Calculated properties

| compound | symmetry | theory | remark | ΔH_mix relative to AgInTe2 (I-42d) and AgGaTe2 (I-42d) [meV/atom] |
|---|---|---|---|---|
| ordered AgIn0.5Ga0.5Te2 | I-4 | hybrid DFT (HSE06) | doubtful: it includes the strain energy of another functional's geometry | 0.969 |